Simulation summary

F-doped amorphous Ga-Zn-O (one F_O, Ga:Zn = 1:5) (fourfold O site in the pristine host with Ga at 1.87 Å and Zn at 2.02, 2.03 and 2.12 Å, EF = EC, ½F2 and ½O2 as references) was studied in DD-PBE0 (remark: a learned potential made the glass; not checked against measurements; one site in one model; the ion has left its site, so it's more like an interstitial near a neutral vacancy), where its E_form, charge state -1 equals -0.12 eV. Within r²SCAN ΔSCF on r²SCAN+rVV10 geometries, a surface Al atom (bonded to 5 O; 1.9 Å below the adsorbate-free surface's top heavy atom) beside intact adsorbed AlMe2(OiPr) on amorphous Al2O3 with 7.2 OH groups/nm² (0.90 nm⁻² coverage) (remark: its lab check passed, but had no case like this; one small patch, and a learned potential made the glass; the surface is metastable, as it has a lower form; a bond of the surface opens) is found to have an aluminum 2p3/2 core-electron binding energy shift (ΔCEBE) from the same level in the substrate of 0.65 eV, an Al 2p3/2 BE shift from the substrate line (initial-state part only) of 0.37 eV and a relaxation contribution to the Al 2p3/2 chemical shift with respect to the substrate peak of 0.28 eV. a free-standing (001) film of 6 cation layers cut from monoclinic (P21/c) ZrO2 (1×2 cell, bare) was studied in r²SCAN+rVV10 (remark: not checked against measurements), where its average bond length d_avg of surface O coordinated to 2 metal atoms equals 1.98 Å, its Bader partial charge averaged over surface oxygen atoms bridging 2 cations equals -1.24 e, its average bond length d_avg of surface O coordinated to 3 metal atoms equals 2.12 Å, its Bader partial charge averaged over surface oxygen atoms bridging 3 cations equals -1.33 e, its average bond length d_avg of surface O coordinated to 4 metal atoms equals 2.25 Å and its Bader partial charge averaged over surface oxygen atoms bridging 4 cations equals -1.39 e. The reaction AsH3(g) → AsH2* + H* (dissociative adsorption) at the two atoms of one dimer (bare Ge and bare Ge) on clean Ge/Si(001)-(2×1) surface with three Ge layers on top (surface supercell of 2.36 nm²) was studied in transition-state theory on HSE06-D3(BJ)//r²SCAN+rVV10 (remark: r2SCAN+rVV10 missed its lab check on barriers), where its log10 of the rate constant in s⁻¹ from the adsorbed state at 800 °C equals 8.5 and its log10 of the rate constant in s⁻¹ from the adsorbed state at 1000 °C equals 9.1. An O atom (bonded to 2 Ga and 1 Zn; to 1 In, 2 Ga and 1 Zn without the defect; 3.20 Å from the defect) at an O vacancy (charge 0; the missing O was bonded to 1 In, 1 Ga and 2 Zn; nearest metals Ga at 1.8 Å, In at 2.3 Å, Zn at 2.5 Å, Zn at 2.5 Å and Zn at 3.2 Å) in amorphous InGaZnO4 was studied in HSE06 on r²SCAN geometries (remark: such values missed their lab check; a learned potential made the glass), where its oxygen-17 quadrupolar coupling C_Q equals 3.99 MHz. the reaction CNH* → NH* + C* on Si-terminated CoSi2(111) was studied in rev-vdW-DF2 (remark: not checked against measurements; the surface itself rearranges), where its reaction energy at infinite separation of the adsorbed species equals 0.99 eV. Within transition-state theory on RPBE with r²SCAN+rVV10's prefactor, an isolated Cu adatom on 2 ML of pseudomorphic Pt on Ru(0001) (remark: not checked against measurements; the added element's arrangement is assumed; only a scale, as the barrier is under 3 kT) is found to have a per-path rate constant for hopping in the lowest-barrier direction at 400 °C of 2.3e+11 s⁻¹. the gas-phase dissociative ionization e⁻ + ZnEt2(thf) → ZnEt(thf) + C2H5⁺ + 2 e⁻ (thf: tetrahydrofuran) was studied in r²SCAN-D4//ωB97X-D3(BJ) (remark: not checked against measurements), where its thermochemical threshold at 0 K equals 10.94 eV. Methoxo(methyl)bis(methylcyclopentadienyl)hafnium adsorbed on (0001) surface of β-Si3N4 with 6.0 OH and 6.0 NH groups per square nanometre (supercell area of 1.50 nm²) was studied in r²SCAN+rVV10 (remark: the slab has a lower form), where its change in surface dipole moment per simulation cell upon adsorption (positive when its positive end faces outward) equals 0.56 e Å, its vibrational zero-point term in the adsorption energy equals 0.04 eV and its harmonic ΔS of adsorption at 250 °C and 1 bar equals -226 J/(mol K). the surface reaction Ta(CH3O)2(ads) + H(ads) → Ta(CH3O)(ads) + CH3OH(ads) on N-terminated ε-TaN(10-11) was studied in optB88-vdW//rev-vdW-DF2 (remark: this method puts whole depositions too far uphill), where its reaction energy at infinite separation of the adsorbed species equals 1.80 eV. Bi-doped 3C-SiC (F-43m) with 6.25% of the Si sites substituted (3.0×10²¹ cm⁻³) (neutral dopants in a periodic supercell, undoped r2SCAN lattice parameters) was studied in r²SCAN (remark: not checked against measurements), where its spin–orbit coupling (SOC) contribution to the Fermi level position above the conduction band bottom for rigid-band filling of the pure host to the same electron density equals 0.000 eV. Within GGA-PBEsol, the Σ19 (331)[1-10] symmetric tilt grain boundary in fcc Ir (remark: the same calculation in r2SCAN missed its lab check) is found to have a grain boundary energy of 1.562 J m-2.